DFT results

* IGZO in #160, B_Ga defect, ordered cell, neutral defect: HSE06 (partly with r2SCAN force constants) + T-matrix (remark: not checked against measurements; the real, disordered material conducts heat much less well) lowest resonant phonon-scattering frequency (sharp or broad, from the scattering phase shifts) 3.9 THz
* 4H-SiC in P63mc, Er on Si's site, 4H polytype, quasi-cubic (k) Si site, charge -1: HSE06 (partly with r2SCAN force constants) + T-matrix (remark: not checked against measurements; the defect's scattering is probably a little low; a charged defect's resonance can depend on the cell's size; from a small supercell, whose images affect the defect strongly) lowest resonant phonon-scattering frequency (sharp or broad, from the scattering phase shifts) 3.0 THz